DFT results

Sc at the Σ5 (001) twist grain boundary in fcc Cu, one solute atom per 0.64 nm²; PBEsol (remark: the same calculation in r2SCAN missed its lab check; may depend strongly on the coverage); solute binding energy at the most stable site relative to a substitutional site in bulk Cu, negative if bound -0.63 eV